| compound | space group | method | perceptual lightness L* | CIELAB a* | CIELAB b* (+ yellow, − blue) | C*_ab |
|---|---|---|---|---|---|---|
| orthorhombic CaLaIr | Pnma | r2SCAN | 72 | -5 | -1 | 5 |
| orthorhombic TaRh2 | Pnma | r2SCAN | 77 | 1 | -1 | 1 |
| monoclinic MgAu4Al | C2/m | r2SCAN | 84 | 5 | 7 | 8 |
| orthorhombic ErPdSi | Pmmn | r2SCAN | 74 | 0.00 | 0.00 | 0.00 |
| Rh6PdPt | P4/mmm | r2SCAN | 92 | 0.00 | 2 | 2 |
| orthorhombic Ca2Pd5Cu5 | Pmmm | r2SCAN | 78 | 4 | 3 | 5 |
| BaZnInGa2 | Imm2 | r2SCAN | 80 | 4 | -3 | 5 |
| hexagonal FrZn3F9 | P6/mmm | r2SCAN | 66 | -5 | 38 | 38 |
| orthorhombic ZrNiAl2 | Pnma | r2SCAN | 77 | 1 | 8 | 8 |
| cubic Pd2ZrGa | Fm-3m | r2SCAN | 69 | -4 | 2 | 4 |
| orthorhombic Mg2Ag5Ga | Pbam | r2SCAN | 91 | -3 | 4 | 5 |
| tetragonal CaPd6Au2 | P42/mnm | r2SCAN | 79 | 0.00 | 5 | 5 |
| tetragonal SrMg8Al4 | I4/mmm | r2SCAN | 91 | 0.00 | -1 | 1 |
| HfPd2 | I4/mmm | r2SCAN | 67 | 2 | 0.00 | 2 |
| orthorhombic W10Si3B3 | Fmm2 | r2SCAN | 83 | 2 | 11 | 11 |
| hexagonal CaPd3Ga2 | P6/mmm | r2SCAN | 85 | -1 | 12 | 12 |
| monoclinic AgAu3InGa | P21/m | r2SCAN | 89 | 1 | 4 | 4 |
| rhombohedral Sc8C3OS4 | R-3m | r2SCAN | 64 | -5 | 0.00 | 5 |
| tetragonal HfTaSi2As2 | P4mm | r2SCAN | 73 | -1 | -5 | 5 |
| monoclinic SrRhSb | P21/c | r2SCAN+rVV10 | 74 | 1 | 5 | 6 |
| orthorhombic Y2MgCu2 | Immm | r2SCAN | 83 | -1 | 12 | 12 |
| tetragonal SrPdSn3 | I4mm | r2SCAN | 80 | 0.00 | -2 | 2 |
| Sr4NTe2 | I4/mmm | r2SCAN+rVV10 | 42 | -3 | -12 | 12 |
| tetragonal Mg12AuIn3 | P4/mmm | r2SCAN | 93 | 2 | 2 | 2 |
| La5IrIn2 | Pbam | r2SCAN | 78 | -2 | 10 | 10 |
| TiTa2C3 | Immm | r2SCAN | 65 | 8 | 4 | 9 |
| trigonal RhIr2Si2 | P-3m1 | r2SCAN | 75 | -1 | 2 | 3 |
| La3Rh2Al4 | C2/m | r2SCAN | 78 | 1 | 4 | 4 |
| cubic Ti3TaN4 | Pm-3m | r2SCAN | 93 | -1 | 21 | 21 |
| Ca2Pd5Bi | I4mm | r2SCAN | 78 | -1 | 3 | 4 |
| cubic YMgAu2 | Fm-3m | r2SCAN | 82 | 7 | 20 | 21 |
| tetragonal Sc5Ru4Pb | P4/mmm | r2SCAN | 75 | -1 | 6 | 6 |